Calculated properties

| formula | system | functional | remark | result |
|---|---|---|---|---|
| gaseous Cu(nacnac)(OH2) | name: aqua(N,N'-dimethyl-2,4-pentanediiminato)copper | G0W0@ωB97X-D3(BJ)//ωB97X-D3(BJ) | not checked against measurements | binding energy of occupied level 19, counted from the highest, with levels of like energy grouped 15.7 eV; binding energy of occupied level 20, counted from the highest, with levels of like energy grouped 15.9 eV; binding energy of occupied level 21, counted from the highest, with levels of like energy grouped 16.4 eV; binding energy of occupied level 22, counted from the highest, with levels of like energy grouped 17.7 eV; binding energy of occupied level 23, counted from the highest, with levels of like energy grouped 20.0 eV; binding energy of occupied level 24, counted from the highest, with levels of like energy grouped 20.6 eV |
| gaseous IrCp2 | name: bis(cyclopentadienyl)iridium | G0W0@ωB97X-D3(BJ)//ωB97X-D3(BJ) | not checked against measurements | binding energy of occupied level 19, counted from the highest, with levels of like energy grouped 17.9 eV; binding energy of occupied level 20, counted from the highest, with levels of like energy grouped 22.4 eV; binding energy of occupied level 21, counted from the highest, with levels of like energy grouped 26.9 eV |
| gaseous Mo(cod)(CO)2 | name: dicarbonyl(1,5-cyclooctadiene)molybdenum | G0W0@ωB97X-D3(BJ)//ωB97X-D3(BJ) | not checked against measurements | binding energy of occupied level 19, counted from the highest, with levels of like energy grouped 17.6 eV; binding energy of occupied level 20, counted from the highest, with levels of like energy grouped 18.3 eV; binding energy of occupied level 21, counted from the highest, with levels of like energy grouped 19.6 eV; binding energy of occupied level 22, counted from the highest, with levels of like energy grouped 21.6 eV; binding energy of occupied level 23, counted from the highest, with levels of like energy grouped 22.1 eV; binding energy of occupied level 24, counted from the highest, with levels of like energy grouped 24.4 eV |
| gaseous VEt3(OH) | name: triethyl(hydroxo)vanadium | G0W0@ωB97X-D3(BJ)//ωB97X-D3(BJ) | not checked against measurements | binding energy of occupied level 19, counted from the highest, with levels of like energy grouped 29.9 eV |